Calculated properties

Q: What does LAK with a full core hole on r2SCAN geometries give for an O atom (neighbours Zn at 2.09 Å (which has 4 O), In at 2.11 Å (5 O), Zn at 2.27 Å (5 O), In at 2.28 Å (6 O)) in amorphous mixed oxide of indium, gallium and zinc in the atomic proportions 2:1:1 (quenched structure 5, no defects, broadening of 1 eV, energy axis shifted so the ZnO peak matches experiment) (remark: not checked against measurements; a learned potential made the glass)?
A: The O K-edge XANES peak height (absolute cross section, peak 1 of 3) is 1.03 Mb, the absolute height of the 2nd of 3 peaks in the oxygen K-edge absorption spectrum is 0.65 Mb and the absolute height of the 3rd of 3 oxygen K-edge absorption peaks is 0.33 Mb.

Task: estimate the ωB97X-D3(BJ) result for the gas-phase abstraction Rh(EtCp)(cod) + H → Rh(cyclo[CH2CH2CHCHCH2CHCHCH])(EtCp) + H2 (cod: 1,5-cyclooctadiene).
Answer: 298 K reaction entropy at 1 bar 29.5 J/(mol K) and vibrational zero-point term in ΔrH -11.4 kJ/mol

Task: estimate the RPBE on rescaled PBEsol geometries result for a self-supporting film (orientation (0001), thickness 0.79 nm) of cobalt (Co) (space group P63/mmc) (slab of 4 atomic layers, ordered Cl adlayer (9.6 atoms/nm²) on the top surface) (remark: a lower magnetic state may have been missed).
Answer: N(EF) per atom of the conductor 0.982 states/(eV atom)

Task: estimate the r2SCAN with a full core hole result for an O atom (neighbours Zn at 1.94 Å (which has 4 O), Zn at 1.97 Å (4 O), In at 2.08 Å (5 O), Zn at 2.47 Å (5 O); 3.86 Å from the defect) at an O vacancy (charge +2; the missing O was bonded to 1 In and 3 Zn; nearest metals Zn at 1.9 Å, Zn at 2.1 Å, In at 2.5 Å, Zn at 2.6 Å and Zn at 3.1 Å) in amorphous mixed oxide of indium, gallium and zinc in the atomic proportions 2:1:3 (broadened by 1 eV, energy scale aligned to the experimental peak of ZnO) (remark: not checked against measurements; a learned potential made the glass).
Answer: O K-edge XANES peak height (absolute cross section, peak 1 of 3) 0.76 Mb, absolute height of the 2nd of 3 peaks in the oxygen K-edge absorption spectrum 0.91 Mb and absolute height of the 3rd of 3 oxygen K-edge absorption peaks 0.63 Mb

Task: estimate the PBE0-D3(BJ)/SMD//B3LYP-D4 with 12 explicit outer waters result for the acid dissociation [Ru(HSO4)(H2O)5]⁺ ⇌ [Ru(SO4)(H2O)5] + H⁺ in water (ligand, in any protonation state: sulfate) (remark: the same calculation in ωB97M-V/SMD missed its lab check; the method's mean absolute error on like measurements is 2.2 log units).
Answer: pKa value at 25 °C -1.5

Task: estimate the TASK on r2SCAN geometries result for Al-site-doped AlSb (F-43m) with 5.4×10²⁰ Si atoms per cm³ (3.12% of that sublattice) (non-SOC calculation, ordered array of charge-neutral dopants, undoped r2SCAN+rVV10 cell parameters) (remark: not checked against measurements).
Answer: magnetic moment per dopant atom 0.80 μB, Si local moment 0.13 μB and contribution of Si's neighbours to the magnetic moment 0.21 μB

Task: estimate the PBEsol result for wurtzite AlN with In on 4.17% of the cation sites and Y on 4.17% of the cation sites (stress-free, one quasi-random Al44In2Y2N48 cell, uniform polarization reversal through the layered hexagonal structure) (remark: not checked against measurements).
Answer: polarization switching barrier 204.6 meV per formula unit, E_reversed − E_initial (dopants fixed in place) 2.3 meV per formula unit and c-axis spontaneous polarization, half the polarization change on switching 128.9 μC cm⁻²

Task: estimate the rev-vdW-DF2 with HSE06 band edges result for a Co interstitial defect in indium gallium zinc oxide (ZnInGaO4) (space group R3m) (each chemical potential set to the energy per atom of the pure element) (remark: a lower state may be missing; not checked against measurements).
Answer: midgap formation energy 1.53 eV and defect charge state q (EF at midgap) 2 e

Task: estimate the r2SCAN ΔSCF on r2SCAN+rVV10 geometries result for a C atom (in a molecule with no bond to the surface; bonded to 3 H and N; one of 8 alike) of intact adsorbed Sn(NMe2)4 on (0001)-oriented β-Si3N4 with surface concentrations of 6.0 × 10¹⁴ NH2/cm² and 6.0 × 10¹⁴ NH/cm² (adsorbed at a surface density of 0.67 × 10¹⁴ per cm²) (remark: its lab check passed, but had no case like this).
Answer: C 1s BE (vs. E_vac of the adsorbate-free surface, one-point calibration to experiment) 290.47 eV

Task: estimate the transition-state theory on RPBE with r2SCAN+rVV10's prefactor result for a single Hf adatom at a B step (with a triangular microfacet) of Ir(111) (remark: the same calculation in r2SCAN+rVV10 missed its lab check on barriers; the prefactor is assumed, and may be tenfold off).
Answer: Γex per path for step descent at 25 °C 17 s⁻¹, Γex per path for step descent at 100 °C 2800 s⁻¹, Γex per path for step descent at 250 °C 980000 s⁻¹ and Γex per path for step descent at 400 °C 2.5e+07 s⁻¹

Q: What does r2SCAN+rVV10 give for a free-standing (010) film of 6 cation layers cut from polar orthorhombic (Pca21) ZrO2 (polar axis c, 2×1 cell, bare, doped with 1 Si for Zr per 54 Å² cell, dopants in the outermost cation layer) (remark: not checked against measurements)?
A: The average effective coordination number of Si is 4.0, the average Si bond length is 1.639 Å, the average Bader charge on the silicon atoms is 3.21 e and the mean bond-vector change far from the dopant atoms is 0.01 Å.

Task: estimate the LAK on r2SCAN geometries result for an O atom (of a hydroxyl; neighbours Zn at 2.04 Å (which has 4 O), Zn at 2.07 Å (4 O), In at 2.36 Å (5 O); H at 0.966 Å; 0.97 Å from the defect) at an O vacancy holding two H (charge +2; as one H on metal and a hydroxyl; the missing O was bonded to 1 In, 1 Ga and 2 Zn; nearest metals Zn at 2.0 Å, Zn at 2.0 Å, In at 2.2 Å, Ga at 2.4 Å and Zn at 3.4 Å) in amorphous mixed oxide of indium, gallium and zinc in the atomic proportions 1:1:2 (remark: such values missed their lab check; a learned potential made the glass).
Answer: ¹⁷O C_Q -7.05 MHz and EFG asymmetry parameter η 0.25